compound  space group  case  functional  remark  result
amorphous indium gallium zinc oxide with an atomic ratio of In:Ga:Zn = 5:1:6  -  O atom (bonded to 1 In and 3 Zn at 1.90 to 2.32 Å), defect-free, quenched sample 5  LAK on r2SCAN geometries  such values missed their lab check; a learned potential made the glass  ¹⁷O quadrupole coupling constant (C_Q) -1.98 MHz
rutile TiO2  P42/mnm  Ni on Ti's site, charge +1, spin 1/2, about C1 symmetry, nucleus: Ni with 6 O at 1.85 to 1.89 Å, part of the defect, 1.85 Å from the atom with the most spin  r2SCAN on HSE06 geometries  not checked against measurements; this charge is never the stable one; the ground state is unsure  ⁶¹Ni quadrupole coupling constant -5.65 MHz
YF3(010) with one added YF3 unit  -  reaction Y(CH3)2* + F* + CH4(g) → Y(CH3)3* + HF(g) at the added Y atom (originally bonded to 6 F), 1.66 nm² cell  r2SCAN+rVV10  not checked against measurements  reaction energy of ligand uptake 3.26 eV
Ni(Me-amd)2 adsorbed on Ni/Si-terminated NiSi(111) precovered with 7.8 Ni per nm²  -  1.54 nm² cell, Me-amd: N,N'-dimethylacetamidinate  optB88-vdW//rev-vdW-DF2  the same calculation in rev-vdW-DF2 missed its lab check on clean surfaces; the surface itself rearranges  ΔE<sub>ads</sub> (negative for stable adsorption) -4.95 eV; change in adsorbate binding energy from the clean surface (positive = weakened, negative = strengthened) 0.01 eV
a 2-atom Ni cluster on bare Ge(100), with buckled dimers (p(2×2))  -  lowest form found, including any reaction with the surface  r2SCAN+rVV10  this method missed its lab check; an atom lies within the surface; the lowest form lies wholly beneath the top layer; it reacts with the surface, and a lower structure may well be missing  binding energy per atom relative to isolated adatoms (positive = bound) -0.38 eV
amorphous HfO2 with 6.7 OH per nm²  -  Cl atom (in Cl3Zr; bonded to Zr; one of 2 alike) of the adsorbed product of the step O-H* + ZrCl4 → O-ZrCl3* + HCl, coverage 0.84 per nm²  r2SCAN+rVV10  one small patch, and a learned potential made the glass; the product may have lower forms  Cl–Zr bond length 2.37 Å; z coordinate relative to the highest non-hydrogen atom of the slab without adsorbate 2.6 Å
Cu  Fm-3m  freestanding (110) thin film (t = 1.14 nm), 9 atomic layers, with 5.5 Cl atoms/nm² adsorbed in an ordered layer on the top face, 300 K, current along [001]  RPBE on rescaled r2SCAN geometries  not checked against measurements  width-normalised Sharvin conductance G<sub>Sh</sub>/W 11.6 G₀/nm; Sharvin conductance per unit cross section G<sub>Sh</sub>/A 0.767 ×10¹⁵ S/m²; area-normalized ballistic conductance relative to bulk 0.729; CRTA conductivity divided by the bulk value at identical τ 0.547; ballistic conductance normalised by that of the bare film for the same transport direction 0.858
A-La<sub>2</sub>O<sub>3</sub>  -  O monovacancy adjacent to Hf replacing La, in its lowest form at each charge  DD-r2SCAN  the supercell may bias an open shell's anisotropy; not checked against measurements  algebraically smallest eigenvalue of P<sub>ij</sub>, the elastic dipole tensor, in the +2 charge state with E<sub>F</sub> at the valence-band edge (positive if the crystal expands) -13.8 eV; elastic dipole tensor, middle principal component, q = +2, E<sub>F</sub> at VBM, positive if the defect expands the lattice -13.7 eV; most positive principal value of the elastic dipole tensor for charge state +2, Fermi level pinned at the VBM (positive for an expansive defect) -1.9 eV